First-principles data

Calculations on the reaction Ru(tmm)(CO)3 → Ru(tmm)(CO)3* (between the inhibitors; Ru(tmm)(CO)3 = tricarbonyl(trimethylenemethane)ruthenium) at a full inhibitor layer of (tert-butyl)(dimethylamino)dimethylsilane (bound by SiMe2(tBu)(NMe2) → SiC8H20N* + ½ H2; 1.9 per nm²) on clean Ru(0001) surface (simulation cell cross-section 1.57 nm²) with r2SCAN+rVV10 (remark: not checked against measurements; the inhibitors move aside, over an unknown barrier; the top may be a constrained point on the way into the layer) yield a ΔETS (vs. separated reactants) of 0.80 eV and a reaction barrier from the adsorbed state of 1.42 eV. With rev-vdW-DF2//r2SCAN+rVV10, we obtain for the reaction O-H* + Hf(NMe2)4 → O-Hf(NMe2)3* + HNMe2 (Hf(NMe2)4 = tetrakis(dimethylamido)hafnium) at a full inhibitor layer of (dimethylamino)trimethylsilane (bound by SiMe3(NMe2) + H* → SiC3H9* + C2H7N; 3.1 per nm²) on hydroxylated monoclinic HfO2(-111) surface with 2.3 terminal and 2.3 bridging OH groups per nm² (simulation cell cross-section 1.31 nm²) (remark: not checked against measurements; from a constrained structure, not a true saddle) a ΔETS (vs. separated reactants) of 4.20 eV, a reaction barrier from the adsorbed state of 4.78 eV and a shift of the transition-state energy by the inhibitor, inhibited less uninhibited surface, each at its best site of 6.30 eV. With transition-state theory on HSE06-D3(BJ)//r2SCAN+rVV10, we obtain for the reaction O-[C3H9Si]* + Ni(dmap)2 → O-Ni(dmap)* + [C3H9Si]dmap (Ni(dmap)2 = bis(1-dimethylamino-2-propoxo)nickel) at a full inhibitor layer of (dimethylamino)trimethylsilane (bound by SiMe3(NMe2) + H* → SiC3H9* + C2H7N; 2.8 per nm²) on amorphous SiO2 with 4.1 OH/nm² (1.45 nm² surface unit cell, gas-phase pressure of 10 Pa) (remark: not checked against measurements; a higher saddle may lie on the way; crowded by its periodic images; one patch of a glass that a learned potential made; the slab has a lower form; with estimated vibrations) an Arrhenius activation energy referenced to the adsorbed state at 250 °C of 2.75 eV and a common logarithm of the forward reaction rate coefficient (per second, from the adsorbed state) at 250 °C of -16.7. Calculations on the reaction [C2H5S2]* + Ru(tmm)(CO)3 → [C2H5S2]Ru(tmm)(CO)2* + CO (Ru(tmm)(CO)3 = tricarbonyl(trimethylenemethane)ruthenium) at a full inhibitor layer of 1,2-ethanedithiol (bound by ethanedithiol → C2H5S2* + ½ H2; 3.4 per nm²), less one molecule per cell, on bare TiN(100) slab (1.78 nm² surface unit cell, gas-phase pressure of 10 Pa) with transition-state theory on r2SCAN+rVV10 (remark: not checked against measurements; a higher saddle may lie on the way; an unconfirmed saddle; other bonds change too; the reference layer relaxed to a lower form; with estimated vibrations) yield a decadic logarithm of the reverse reaction rate constant, k in s⁻¹, at 250 °C of 3.0. With r2SCAN+rVV10, we obtain for the reaction MoCl5 → MoCl4* + Cl* at a full inhibitor layer of aniline (bound by aniline → C6H6N* + ½ H2; 2.7 per nm²) on clean W(110) surface (simulation cell cross-section 1.48 nm²) (remark: not checked against measurements; from a constrained structure, not a true saddle; the inhibitors move aside, over an unknown barrier) a ΔETS (vs. separated reactants) of -3.55 eV, a reaction barrier from the adsorbed state of 0.08 eV and a shift of the transition-state energy by the inhibitor, inhibited less uninhibited surface, each at its best site of 3.20 eV. With transition-state theory on r2SCAN+rVV10, we obtain for the reaction Hf(NMe2)4 → Hf(NMe2)3* + NMe2* (Hf(NMe2)4 = tetrakis(dimethylamido)hafnium) at a full inhibitor layer of isopropanol (bound by iPrOH → C3H7O* + ½ H2; 3.4 per nm²), less one molecule per cell, on clean Cu(111) surface (1.48 nm² surface unit cell, gas-phase pressure of 10 Pa) (remark: not checked against measurements; an unconfirmed saddle; the inhibitors move aside, over an unknown barrier; the product can fall back, so it assumes a further step that takes 1 s; with estimated vibrations) a log10 of the net turnover frequency in s⁻¹ at 150 °C, neglecting competing reactions of -19.2, a log10 of the net turnover frequency in s⁻¹ at 250 °C, neglecting competing reactions of -19.1 and a log10 of the net turnover frequency in s⁻¹ at 350 °C, neglecting competing reactions of -19.0. Calculations on the reaction Hf(NMe2)4 → C8H23HfN4* + H* (by C-H scission, on the surface's metal atoms; Hf(NMe2)4 = tetrakis(dimethylamido)hafnium) at a full inhibitor layer of (dimethylamino)trimethylsilane (bound by SiMe3(NMe2) → SiC5H14N* + ½ H2; 1.9 per nm²) on uncovered cubic TaN(100) in a distorted form (simulation cell cross-section 1.54 nm²) with optB88-vdW//r2SCAN+rVV10 (remark: not checked against measurements; its electronic state is in doubt; the ideal slab's distortion is peculiar to this cell) yield a ΔE_rxn (separated reactants → adsorbed products) of -1.70 eV. With optB88-vdW//r2SCAN+rVV10, we obtain for the reaction Hf(NEtMe)4 → Hf(NEtMe)3* + NEtMe* (Hf(NEtMe)4 = tetrakis(ethylmethylamido)hafnium) on Mo(110) with a (2×1) overlayer of 0.5 ML O in threefold hollow sites (simulation cell cross-section 1.12 nm²) (remark: r2SCAN+rVV10 missed its lab check on barriers; a lower path may exist; crowded by its periodic images) a reaction barrier from the adsorbed state of 0.23 eV and a ΔETS (vs. separated reactants) of -2.46 eV. Calculations on the reaction HfCp(OMe)3 → Hf(C5H5)(OMe)2* + OMe* (HfCp(OMe)3 = (cyclopentadienyl)trimethoxohafnium) on amorphous RuO2 film on Ru(0001) bearing 3.8 OH/nm² (model of the native oxide on Ru) (1.57 nm² surface unit cell, gas-phase pressure of 10 Pa) with transition-state theory on r2SCAN+rVV10 (remark: this method missed its lab check on sticking probabilities; includes a change of the surface's moments; includes a rearrangement of the surface; one patch of a glass that a learned potential made; the product can fall back, so it assumes a further step that takes 1 s; the saddle may be that of another motion; with estimated vibrations) yield a log10 of the net turnover frequency in s⁻¹ at 150 °C, neglecting competing reactions of -12.7, a log10 of the net turnover frequency in s⁻¹ at 250 °C, neglecting competing reactions of -10.4, a log10 of the net turnover frequency in s⁻¹ at 350 °C, neglecting competing reactions of -8.8 and a log10 of the net turnover frequency in s⁻¹ at 450 °C, neglecting competing reactions of -9.1.